According to PBE, monoclinic Ge2Sb2Se2S3 [Cm] (remark: doubtful: it includes the strain energy of another functional's geometry) has an energy of mixing from Ge2Sb2Se5 and Ge2Sb2S5 in the Cm structure of 5.694 meV/atom.
According to LDA, the orthorhombic Si5C2Ge3(100) surface [Imm2] (film 5.2 angstroms in thickness) has a work function of 4.8 eV.
According to PBEsol, Cd substituting for In (site 1 of 2) in In3Ga2AlP6 [P1] (1 in 9) has a theoretical widest gap near the Fermi level of 1.123 eV and a theoretical gap between filled and empty levels of 0.000 eV.
According to SevenNet-l3i5 (machine-learned potential), rhombohedral NaLiTaNbO6 [R3] has a shear modulus (Hill average) of 47.20 GPa, a Young's modulus (Hill average) of 120.3 GPa, an elastic constant C11 of 164.4 GPa, an elastic constant C12 of 45.94 GPa, an elastic constant C13 of 49.89 GPa and an elastic constant C33 of 179.7 GPa.